Within r2SCAN, Y6CdTcSi8O28 in P1 (remark: the magnetic order is undecided) is found to have a largest atomic moment of 1.71 μB, a magnetisation of 0.06 T and a lead of parallel spins over the best other order of 0.0 meV per magnetic atom.
VF5 (vanadium fluoride) in P-4 was studied in r2SCAN+rVV10, where its net magnetic moment equals 0.00 μB per atom.
Within r2SCAN+rVV10, a LuCoScSbI2(11-20) slab in R3m (spin polarization neglected) is found to have a surface energy of 0.90 J/m².
Lu2FeCo5B2 (lutetium iron cobalt boride) in P4/mbm was studied in r2SCAN, where its formation energy equals -0.31 eV per atom.